Calculated properties

NiInSn (F-43m) by PET-OMat-S (machine-learned potential) -> speed of sound (longitudinal, polycrystalline) 3.936 km/s, shear sound speed (polycrystalline) 2.077 km/s, elastic Debye temperature θ$_D$ 254.0 K
In$_2$ZrTiF$_{10}$ (C2/m) by HSE06 hybrid DFT -> computed minimum direct energy gap 2.479 eV
LaRuPbSi (P21/m) by MACE-MPA-0 (machine-learned potential) -> E$_f$ -0.65 eV per atom
NiSn$_2$ (Fmmm) by r2SCAN meta-GGA -> density of states within about 0.4 eV of the Fermi energy 0.423 states/eV per atom
Ga$_3$SbAs$_4$ (P3m1) by DFT-LDA -> density of states within about 0.2 eV of the Fermi energy 0.313 states/eV per atom
Ti5Se3S (Cm) by DFT-LDA -> computed band gap 0.00 eV
RbBrI6 (C2/m), on the lattice of CsBrI6 by HSE06 hybrid DFT (remark: doubtful) -> extinction coefficient k at 589 nm 0.015
A15 V$_3$Pt (Pm-3n), -3% uniaxial strain along [111], other dimensions held by GGA-PBEsol -> density of states within about 0.2 eV of the Fermi energy 1.373 states/eV per atom, energy relative to the unstrained structure 14.38 meV atom⁻¹, uniaxial tensile stress (negative in compression) -11.50 GPa